## LiVBr3 in R32
r²SCAN+rVV10 results
D_calc: 4.25 g/cc
cohesive energy (E_coh): 3.63 eV/atom

## Sc6CoBi2 in P-62m
DFT-r2SCAN results
D_calc: 6.04 g/cc
E_hull (compound itself excluded from the hull): 8 meV/atom
cohesive energy (E_coh): 4.22 eV/atom
DOS at the Fermi level: 0.60 per eV per atom

## Tl3TaS4 in P-43m
DFT-r2SCAN results
D_calc: 5.33 g/cc
E_hull (compound itself excluded from the hull): 140 meV/atom
cohesive energy (E_coh): 3.93 eV/atom

## Ba2YCuO4 in P4/mmm
DFT-r2SCAN results
D_calc: 5.31 g/cc
cohesive energy (E_coh): 5.64 eV/atom

## NaBeSb in P-6m2
DFT-r2SCAN results
D_calc: 3.59 g/cc
E_hull (compound itself excluded from the hull): 31 meV/atom
cohesive energy (E_coh): 2.75 eV/atom
experimental value: NaBeSb (Ni2In type, P63/mmc): density = 3.71 g/cm³ (directly measured density)

## ScMgGa in P6_3/mmc
DFT-r2SCAN results
D_calc: 3.93 g/cc
E_hull (compound itself excluded from the hull): 47 meV/atom
cohesive energy (E_coh): 3.29 eV/atom
DOS at the Fermi level: 0.60 per eV per atom

## Y4Fe4Co12B3C in P-6m2
DFT-r2SCAN results
D_calc: 7.38 g/cc
E_hull (compound itself excluded from the hull): 106 meV/atom
cohesive energy (E_coh): 5.13 eV/atom
DOS at the Fermi level: 0.81 per eV per atom

## defect chalcopyrite CdGa2Se4 in I-4
DFT-PBE results
D_calc: 4.99 g/cc
E_hull (compound itself excluded from the hull): -18 meV/atom
cohesive energy (E_coh): 2.98 eV/atom
experimental value: density = 5.32 g/cm³ (defect chalcopyrite)

## Tl3MnFeS4 in C2
DFT-r2SCAN results
D_calc: 6.12 g/cc
E_hull (compound itself excluded from the hull): 0 meV/atom
cohesive energy (E_coh): 3.54 eV/atom

## Na3VO4 in I-42m, NSP calculation
DFT-r2SCAN results
D_calc: 2.79 g/cc
cohesive energy (E_coh): 4.70 eV/atom
experimental value: Na3VO4 (cubic): density = 2.722 g/cm³

## Rb2SmTiSe4 in R-3m
r²SCAN+rVV10 results
D_calc: 4.96 g/cc
E_hull (compound itself excluded from the hull): 59 meV/atom

## CoMoCl5 in P-1
r²SCAN+rVV10 results
D_calc: 3.49 g/cc
E_hull (compound itself excluded from the hull): 36 meV/atom
cohesive energy (E_coh): 3.65 eV/atom

## LiLa(SO4)2 in P-3m1
DFT-r2SCAN results
D_calc: 3.64 g/cc
E_hull (compound itself excluded from the hull): 12 meV/atom
cohesive energy (E_coh): 5.06 eV/atom

## H2SiO in I-4
r²SCAN+D4 results
D_calc: 1.58 g/cc
E_hull (compound itself excluded from the hull): 62 meV/atom

## LiMn2FeO4 in I-42m
DFT-r2SCAN results
D_calc: 4.16 g/cc
cohesive energy (E_coh): 4.93 eV/atom

## K2IBr3 in R-3m
DFT-r2SCAN results
D_calc: 2.88 g/cc
E_hull (compound itself excluded from the hull): 40 meV/atom
cohesive energy (E_coh): 2.49 eV/atom

## Na2Se in Pnma
DFT-r2SCAN results
D_calc: 2.90 g/cc
E_hull (compound itself excluded from the hull): 31 meV/atom
cohesive energy (E_coh): 2.80 eV/atom
experimental value: Na2Se (C1, Fm-3m): density = 2.625 g/cm³; Na2Se (Fm-3m): cohesive energy = 2.72 eV per atom (heats of formation)

## GeTa4O12 in I-4
DFT-r2SCAN results
D_calc: 7.44 g/cc
E_hull (compound itself excluded from the hull): 3 meV/atom
cohesive energy (E_coh): 6.97 eV/atom

## Fe2Ru(CN)6 in P-31m
DFT-r2SCAN results
D_calc: 3.00 g/cc
E_hull (compound itself excluded from the hull): 244 meV/atom
cohesive energy (E_coh): 5.80 eV/atom

## Cs2HgSiTe4 in I-42m
r²SCAN+rVV10 results
D_calc: 5.56 g/cc
E_hull (compound itself excluded from the hull): 0 meV/atom
cohesive energy (E_coh): 2.82 eV/atom

## (PHClF)(PClF2) in P1
r²SCAN+D4 results
D_calc: 2.02 g/cc
E_hull (compound itself excluded from the hull): 101 meV/atom

## Rb3FeS3 in P-62m
DFT-PBE results
D_calc: 2.88 g/cc
E_hull (compound itself excluded from the hull): 77 meV/atom
cohesive energy (E_coh): 3.20 eV/atom
DOS at the Fermi level: 0.92 per eV per atom

## NaCoPO4 in Pc
DFT-PBE results
D_calc: 2.90 g/cc
E_hull (compound itself excluded from the hull): 12 meV/atom
cohesive energy (E_coh): 4.97 eV/atom

## Rb2WBr6 in I4/mmm
DFT-r2SCAN results
D_calc: 4.63 g/cc
cohesive energy (E_coh): 3.21 eV/atom

## Cs3Hf2F11 in I4/mmm
DFT-r2SCAN results
D_calc: 4.52 g/cc
E_hull (compound itself excluded from the hull): 35 meV/atom
cohesive energy (E_coh): 5.28 eV/atom

## AgGeIO6 in P312
DFT-r2SCAN results
D_calc: 5.78 g/cc
E_hull (compound itself excluded from the hull): 50 meV/atom
cohesive energy (E_coh): 3.52 eV/atom

## Rb5AuSn4 in Cc
DFT-r2SCAN results
D_calc: 3.88 g/cc
E_hull (compound itself excluded from the hull): 46 meV/atom
cohesive energy (E_coh): 2.34 eV/atom

## Ca2ZnAs2 in Ibam
DFT-PBE results
D_calc: 4.07 g/cc
cohesive energy (E_coh): 3.12 eV/atom

## LiAsSe2 in Cc
DFT-r2SCAN results
D_calc: 4.38 g/cc
E_hull (compound itself excluded from the hull): -14 meV/atom
cohesive energy (E_coh): 3.01 eV/atom

## Rb17Gd5O16 in P-1
DFT-r2SCAN results
D_calc: 4.42 g/cc
E_hull (compound itself excluded from the hull): 9 meV/atom
cohesive energy (E_coh): 4.06 eV/atom

## Cs3TaTe4 in R3c
DFT-PBE results
D_calc: 4.51 g/cc
cohesive energy (E_coh): 3.33 eV/atom

## Gd2B3C2 in Cmmm
DFT-r2SCAN results
D_calc: 7.07 g/cc
E_hull (compound itself excluded from the hull): -1 meV/atom
cohesive energy (E_coh): 6.53 eV/atom
DOS at the Fermi level: 0.26 per eV per atom